Computed values

We ran r2SCAN on Cu$_{2}$GeO$_{3}$ in Imm2 and found that its electron occupation of the 3d subshell per copper atom is 9.7, its barycentre of the filled part of the Cu 3d band referenced to the Fermi energy is -1.50 eV, its electron occupation of the 4s subshell per germanium atom is 0.6, its barycentre of the filled part of the Ge 4s band referenced to the Fermi energy is -10.10 eV, its electron occupation of the 4p subshell per germanium atom is 1.0 and its barycentre of the filled part of the Ge 4p band referenced to the Fermi energy is -7.08 eV. When Y$_{2}$Mo$_{2}$O$_{7}$ in I4$_{1}$/a is calculated with GW (G0W0 from HSE06), the calculated E$_{g}$ (direct) is 1.69 eV, the calculated band gap with SOC is 1.25 eV, the energy separation between the spin-up and spin-down valence band maxima is 2.98 eV, the abs(E$_{CBM}$↑ − E$_{CBM}$↓) is 0.76 eV, the quasi-particle pole strength at the valence band top is 0.75 and the Z$_{CBM}$ is 0.75.